- TiMo3S8 (Pmm2, orthorhombic), neutral vacant S site (site 1 of 4), periodic cell with 24 atoms: HSE06+D3(BJ) average DOS within approximately ±0.4 eV of the Fermi level 0.119 states/eV per atom
- Au3Ag5In4 (P3m1), neutral Ag-on-In antisite (site 2 of 4), 48-atom cell: hybrid DFT (HSE06) average DOS within approximately ±0.4 eV of the Fermi level 0.249 states/eV per atom